compound  system  theory  remark  Hill bulk modulus, BH [GPa]  VRH shear modulus [GPa]
polar Pca2₁ HfO2 with cation-site fractions of 12.5% Sc and 6.25% W  stress-free, Hf26Sc4W2O64 SQS supercell, one configuration  r2SCAN+rVV10  not checked against measurements  201  111
Pca2₁ Hf0.5Zr0.5O2 with 6.25% La on cation sites and 3.12% Cl on anion sites  stress-free, Hf15Zr15La2O62Cl2 SQS supercell, one configuration  HSE  not checked against measurements  184  99
Pca2_1 HfO2:(La,Si) with 12.5% La and 6.25% Si on the cation sublattice and 3.12% charge-compensating V_O on the O sublattice  stress-free, Hf26La4Si2O62 SQS supercell, one configuration  r2SCAN+rVV10  not checked against measurements  189  68
polar orthorhombic (Pca21) HfO2 with Y on 6.25% of the cation sites and V on 6.25% of the cation sites  stress-free, one quasi-random Hf28Y2V2O64 cell  HSE  not checked against measurements  162  83
polar orthorhombic (Pca21) Hf0.25Zr0.75O2 with Y on 6.25% of the cation sites and compensating vacancies on 1.56% of the O sites  stress-free, one quasi-random Zr23Hf7Y2O63 cell  GGA-PBEsol  not checked against measurements  205  97
polar orthorhombic (Pca21) Hf0.5Zr0.5O2 with Tm on 6.25% of the cation sites and compensating vacancies on 1.56% of the O sites  stress-free, one quasi-random Hf15Zr15Tm2O63 cell  r2SCAN+rVV10  not checked against measurements  216  106
polar orthorhombic (Pca21) ZrO2 with Sr on 3.12% of the cation sites and Nb on 6.25% of the cation sites  stress-free, one quasi-random Zr29Nb2SrO64 cell  r2SCAN+rVV10  not checked against measurements  200  104
polar Pca2₁ HfO2 with cation-site fractions of 3.12% Sr and 3.12% Mo  stress-free, Hf30SrMoO64 SQS supercell, one configuration  HSE  not checked against measurements  176  104
Pca2₁ Hf0.5Zr0.5O2 with 12.5% Gd on cation sites and 6.25% F on anion sites  stress-free, Hf14Zr14Gd4O60F4 SQS supercell, one configuration  r2SCAN+rVV10  not checked against measurements  210  102
polar Pca2₁ ZrO2 with cation-site fractions of 6.25% Ge and 6.25% Ti  stress-free, Zr28Ge2Ti2O64 SQS supercell, one configuration  r²SCAN  not checked against measurements; the polar phase is strongly distorted; uncertain, as one strain is very soft  166  65
Sc/Mo co-doped tetragonal HfO2 (P42/nmc) with 12.5% Sc and 6.25% Mo on the cation sites  stress-free, Hf26Sc4Mo2O64 SQS supercell, one configuration  r2SCAN+rVV10  not checked against measurements; the tetragonal cell is distorted, and is tetragonal only on average  216  73
polar Pca2₁ HfO2 with cation-site fractions of 3.12% La and 3.12% V  stress-free, Hf30LaVO64 SQS supercell, one configuration  r²SCAN  not checked against measurements  184  100
polar Pca2₁ ZrO2 with cation-site fractions of 6.25% Sr and 12.5% Ta  stress-free, Zr26Ta4Sr2O64 SQS supercell, one configuration  GGA-PBEsol  not checked against measurements  193  90
polar Pca2₁ Hf0.5Zr0.5O2 with cation-site fractions of 6.25% Y and 3.12% W  stress-free, Zr15Hf14Y2WO64 SQS supercell, one configuration  r²SCAN  not checked against measurements  199  106
polar Pca2₁ HfO2 with cation-site fractions of 3.12% Ba and 3.12% W  stress-free, Hf30BaWO64 SQS supercell, one configuration  r2SCAN+rVV10  not checked against measurements  203  108
polar orthorhombic (Pca21) Hf0.5Zr0.5O2 with Si on 3.12% of the cation sites and Ce on 3.12% of the cation sites  stress-free, one quasi-random Hf15Zr15SiCeO64 cell  DFT-LDA  not checked against measurements  224  108